First-principles data

* Mo [Im$\bar{3}$m], step edge parallel to [001] between (110) terraces, unreconstructed, monatomic step, from vicinal (320), terrace width 11.1 Å: PBEsol decrease in step formation energy per step period upon structural relaxation 224 meV, total coordination deficit per step period relative to the terraces (r$_{cut}$ = 3.25 Å) 2, translational period parallel to the ledge 3.13 Å, step height 2.21 Å
* Si_Ru in Ru(10$\bar{1}$1) (site depth 4.4 Å): rev-vdW-DF2 vertical position of Si above the clean surface's outermost atoms -4.39 Å, off-site displacement of Si 0.02 Å, r(Si–nearest Ru) 2.64 Å, Bader effective charge of Si 0.39 e, largest atomic displacement in the host lattice 0.03 Å
* pristine rhodium (111) substrate, C atom (bonded to 3 H and N; one of 8 alike) of intact adsorbed Hf(NMe2)4, adsorption density 1.01 nm⁻²: r2SCAN ΔSCF on r2SCAN+rVV10 geometries (remark: its lab check passed, but had no case like this) E$_B$(C 1s) (E$_F$ = 0, calibrated to one experimental line) 285.41 eV
* Cr_B in free-standing monolayer h-BN: r2SCAN+rVV10+SOC (remark: such values missed their lab check) charge-state transition level (+/0) referenced to the VBM -0.27 eV, ε(+1/0) − E$_{vac}$ -6.32 eV, charge-state transition level (0/−) referenced to the VBM 4.54 eV, ε(0/-1) − E$_{vac}$ -1.50 eV
* one Ne atom on free-standing monolayer h-BN with a divacancy, in its well within the opening: r2SCAN+rVV10 distance from the centre plane of the sheet 2.77 Å, distance to the centre of the defect measured parallel to the sheet 0.19 Å, Bader effective charge of Ne -0.01 e, nearest-neighbour Ne(guest)–B(sheet) separation 3.30 Å, nearest-neighbour Ne(guest)–N(sheet) separation 3.22 Å, pore expansion (mean in-plane displacement of the nearest atoms away from the guest) 0.00 Å
* hydrogen-passivated Si(100)-2×1 surface with a single H on every dimer atom, N atom (in N2, which has no bond to the surface; bonded to N; one of 2 alike) of reacted N2O (split into N2 (with no bond to the surface) and O (on Si)), adsorption density 0.85 nm⁻²: r2SCAN on r2SCAN+rVV10 geometries (remark: other products may be lower; less sure, as electrons probably drifted into a level that the hole pulls down; a charge-transfer final state, so the main line may lie higher) Bader charge on N in the core-hole state, including the charge of the hole -0.59 e, ΔN$_{Bader}$ of the adsorbate (core-hole state minus ground state, overestimates charge transfer) 0.62
* gas-phase dissociation Mo(O)EtCl → MoEtCl + O: ωB97M-V//ωB97X-D3(BJ) (remark: not checked against measurements; a ground state's spin is unsure) energy required to break the bond at T = 0 K 6.25 eV
* a-InGaO (In:Ga = 1:1), O atom (neighbours In at 2.04 Å (which has 6 O), In at 2.14 Å (5 O), In at 2.15 Å (7 O); 3.4 Å from the defect) at an O vacancy (charge 0; the missing O was bonded to 1 In and 2 Ga; nearest metals Ga at 1.4 Å, Ga at 1.6 Å, In at 2.6 Å, In at 3.8 Å and In at 3.9 Å): r2SCAN (remark: not checked against measurements; a learned potential made the glass; with the core hole its sign may differ) O 1s binding energy shift in the initial-state approximation, relative to the O mean in the pristine film -0.39 eV, O 1s binding energy shift without final-state effects, relative to the same atom in the absence of the defect -0.44 eV
* aqueous TaO(OH)$_2$-OTaO(OH)$_2$ + H$_2$SO$_4$ reaction (Ta–O cleavage, Ta$_2$O$_5$ cluster model), route starting with metal binding of the new group, in 1 M pre-associated etchant with 3 extra explicit solvent waters: PBE0-D3(BJ)/SMD//B3LYP-D4 (remark: this method missed its lab check; the metal has fewer neighbors than in many solids, so may react far more easily than its film; the metal may hold too few waters; ωB97M-V's barriers on metals are below measured ones; forms with a further bridge, which can be much lower, were left out) free energy of activation ΔG$_{act}$ (25 °C, max. rise from reactants or any prior minimum) 54.2 kJ mol⁻¹, decadic logarithm of the Eyring–Polanyi rate per bond in s⁻¹ at 25 °C with the pre-formed etchant complex at 1 mol dm⁻³ 3.3
* MoO(CH$_3$)F$_3$···SiF(OSiH$_3$)$_3$ product complex formed from MoOF$_4$ and Si(CH$_3$)(OSiH$_3$)$_3$ in the gas phase, singlet; second reactant: a molecular model of a methyl; surface modeled: a low-k organosilicate: ωB97M-V//ωB97X-D3(BJ) (remark: not checked against measurements) H − H(separated reactants) at 298 K -68.3 kJ mol⁻¹
* elementary step *CH$_2$CH → *C$_2$H$_2$ + *H on tetragonal-phase MoSi$_2$(110) with mixed Mo/Si termination: harmonic transition-state theory on optB88-vdW//rev-vdW-DF2 (remark: the same calculation in rev-vdW-DF2 missed its lab check on barriers) log10 k$_{fwd}$ (s⁻¹) at 200 °C 10.1, log10 k$_{fwd}$ (s⁻¹) at 300 °C 10.5, log10 k$_{fwd}$ (s⁻¹) at 400 °C 10.9, 300 °C reverse rate constant per site at unit coverages, log10(k/s⁻¹) 5.9
* amorphous TiO$_2$ with 4.1 OH/nm², reaction MoCl5 → MoCl4* + Cl* at a full inhibitor layer of trimethoxy(propyl)silane (bound by Si(nPr)(OMe)3 + H* → SiC5H13O2* + CH4O; 2.0 per nm²), A = 1.46 nm² per cell: optB88-vdW//r2SCAN+rVV10 (remark: not checked against measurements; from a constrained structure, not a true saddle; one patch of a glass that a learned potential made; the true top may be higher) E$_{TS}$ − E(separated reactants) -1.01 eV, ΔE$_{TS}$ = E$_{TS}$(with inhibitor) − E$_{TS}$(without inhibitor), best site on each surface 0.29 eV
* AuMg$_2$ [Pnma], structure optimized with r2SCAN, axes chosen so that c > a > b: r2SCAN + Boltzmann transport with a constant mean free path (remark: this method missed its lab check; the bands' parts of the mean Hall coefficient nearly cancel, so unequal scattering could change even its sign) 1/(e·abs(mean R$_H$)) at 295 K 16.8 ×10²² cm⁻³, Hall mobility per nanometre of carrier mean free path (T = 295 K) 0.344 cm²/(V s)
* hydroxylated monoclinic HfO$_2$($\bar{1}$11) with 2.3 terminal and 2.3 bridging OH/nm², reaction OH* + CF3COOH → O2CCF3* + H2O (surface group's replacement), A = 1.31 nm² per surface cell: r2SCAN+rVV10 ZPE(separated products) − ZPE(separated reactants) -0.08 eV
* 0.25 ML O(fcc)/Ir(111)-(2×2), F atom (bonded to N; one of 3 alike) of intact adsorbed NF3, adsorption density 0.98 nm⁻²: PBEsol ΔSCF on r2SCAN+rVV10 geometries (remark: its lab check passed, but had no case like this; at best metastable, as a reacted form is lower) E$_B$(F 1s) (E$_F$ = 0, calibrated to one experimental line) 685.84 eV
* Si2N2O [Cmc21], Co on Si's site, in its lowest form at each charge: HSE06 (remark: not checked against measurements) trace of the relaxation volume tensor for q = -2, E$_F$ at the VBM 14.7 Å3, relaxation volume for q = -2, E$_F$ at the CBM -3.8 Å3
* a-InGaZnO (In:Ga:Zn = 1:2:1), O atom (bonded to 2 Ga and 1 Zn at 1.83 to 1.90 Å), no defects, quench #4: r2SCAN with semicore states (remark: such values missed their lab check; a learned potential made the glass) C_Q(¹⁷O) 5.58 MHz
* LaF$_3$ (0001), reaction La* + en(g) → La(en)* (en = ethylenediamine) at a top La atom (originally bonded to 9 F), surface area of 1.33 nm² per cell: rev-vdW-DF2//r2SCAN+rVV10 (remark: not checked against measurements) reaction energy of the ligand's uptake -1.47 eV
* Si–Si bond scission by HF$_2$⁻ in water for the silicon model cluster Si(SiH$_3$)$_2$(OH)–SiH$_3$, 1 M etchant, 4 more waters treated explicitly, associative channel, distinct from the lowest-lying path found: r2SCAN-D4/SMD//B3LYP-D4 (remark: this method missed its lab check) free energy of activation ΔG$_{act}$ (25 °C, max. rise from reactants or any prior minimum) 72.7 kJ mol⁻¹
* hexagonal GaN, $\mathrm{Co_{Ga}}$, q = -1, S = 3/2, without phonon–carrier scattering, orientational average: HSE06 (partly with r2SCAN force constants) + T-matrix and Boltzmann transport (remark: the same calculation in r2SCAN missed its lab check on dopants that give free carriers; the defect's scattering is probably a little low; leaves out scattering by the defect's spin or reorientation) defect concentration giving Δκ$_L$/κ$_L$,0 = −10% at 300 K 5e+19 per cm³, defect concentration giving Δκ$_L$/κ$_L$,0 = −50% at 300 K 7.2e+20 per cm³
* gas-phase reaction SiMe3(NHSiMe3) + H2O → SiMe2(NHSiMe3)(OH) + CH4: r2SCAN-D4//PBE0-D3(BJ) (remark: not checked against measurements; the barrier from the reactants' complex may be much higher) one-step activation enthalpy at 298 K relative to the separated reactants 162.7 kJ mol⁻¹
* gaseous Ru(O)H, name: hydridooxoruthenium: B2GP-PLYP-D3(BJ)//ωB97X-D3(BJ) (remark: the doublet is spin-contaminated, so the true gap may differ much) ΔE$_{elec}$ (doublet − quartet) 0.51 eV
* bare amorphous InGaZnO4, surface Zn atom (bonded to 3 O, and to F of the adsorbate; 1.6 Å below the adsorbate-free surface's top heavy atom; one of 2 alike) beside reacted ClF3 (split into ClF2 (on In and O) and F (on Zn)), coverage 0.86 per nm²: HSE06 ΔSCF on r2SCAN+rVV10 geometries (remark: its lab check passed, but had no case like this; one small patch, and a learned potential made the glass; other products may be lower) Zn 2p3/2 binding energy shift relative to the substrate peak 0.25 eV
* amorphous SiO$_2$ with 4.1 OH/nm², reaction OH* + EtOH → OEt* + H2O (EtOH = ethanol), A = 1.45 nm² per cell: rev-vdW-DF2//r2SCAN+rVV10 (remark: not checked against measurements; one patch of a glass that a learned potential made; the slab has a lower form) reaction energy from the separated reactants to the separated products -0.16 eV